First-principles data

crystal & symmetry & theory & maximum local moment m$_{max}$ [μ_B] & net magnetization [T] & ferromagnetic stabilization energy relative to the lowest competing magnetic order [meV per magnetic atom] \\
\hline
MnTcCl6 & R-3 & r2SCAN+U & 4.46 & 0.13 & -59 \\